Simulation summary

r2SCAN+D3(BJ)-ATM+SOC run on La2BiS [R-3m] finished: density of states within about 0.4 eV of the Fermi level = 0.461 states/eV per atom
GGA-PBEsol run on Zn7Al [C2/m], neutral Al vacancy, 32-atom cell finished: density of states within about 0.4 eV of the Fermi level = 0.316 states/eV per atom